Calculated properties

Within B3LYP, Sr₂HfGeO₆ (Fm3̄m, #225) (at the lattice parameters of Sr₂HfSnO₆) is found to have a calculated energy band gap of 5.3 eV.
Within HSE06@PBE, RbLiTa2O6 (Pmm2) is found to have a calculated energy band gap of 4.0 eV.
Within GGA-PBE, Au2CuGe3 (P-3m1) (-0.75% biaxial strain in the (0001) plane) is found to have a density of states within about 0.4 eV of the Fermi energy of 0.362 states/eV per atom, an energy relative to the unstrained structure of 0.980 meV atom⁻¹ and a mean in-plane stress (negative in compression) of -1.024 GPa.
Within SevenNet-0 (machine-learned potential), In3AlP3As (Aem2) (+1% uniaxial strain along [010]) is found to have a volume of 26 Å³ per atom.
Within GGA-PBE, TaNbMn₂Ru₄ (R3̄m, #166) (-2% biaxial strain parallel to (0001)) is found to have a total magnetic moment per atom of 1.0 Bohr magnetons per atom.
TiMoRu₂ (P4/mmm, #123) (ε_[001] = +2%, uniaxial) was studied in GGA-PBE (remark: doubtful), where its energy relative to the unstrained structure equals 3.417 meV atom⁻¹.
Within GGA-PBE, Sc₃Zn₂InO₈ (Cm, #8) (+1% biaxial strain parallel to (010)) is found to have a m_e* of 0.33 mₑ.
A sheet of vanadium disulfide (at the lattice parameters of TaS₂) was studied in WC (remark: without LO-TO splitting), where its highest phonon wavenumber at q = 0 (without LO–TO splitting) equals 367 cm-1.